{"compound": "Mg₄NiRh", "space_group": "P2/m", "method": "HISS", "mean density of states in a window of roughly ±0.4 eV centred on E_F [states/eV per atom]": 0.274, "highest Γ-point phonon frequency of the simulation cell [cm^-1]": 336.6}